First-principles data

Compound	Case	Theory	Remark	Result
As dangling bond (backed by two Ga) with added SH near the interface of Al2O3 on As-terminated GaAs(001)	in the GaAs, 0.7 Å away from interface 1 with Al₂O₃, top (001) face, arsenic termination	HSE06	one site in one model; the site was built around H, so may be tight; a lower structure may be missing; not checked against measurements	binding energy (positive if bound) relative to a free SH radical (charge +1 before and after) 0.79 eV
Ga dangling bond (backed by three N) with added SH near the interface of HfO2 on GaN(0001)	in the GaN, 0.7 Å away from interface 1 with HfO₂, gallium face (0001)	HISS	one site in one model; the site was built around H, so may be tight; a lower structure may be missing; the passivant also bonds to other atoms; its depth differs with its charge; not checked against measurements	binding energy (positive if bound) relative to a free SH radical (charge 0 before and after) 3.53 eV; binding energy (positive if bound) relative to a free SH radical (Fermi level at the VBM of GaN) 2.87 eV; binding energy (positive if bound) relative to a free SH radical (Fermi level at mid-gap of GaN) 2.21 eV; binding energy (positive if bound) relative to a free SH radical (Fermi level at the CBM of GaN) 3.32 eV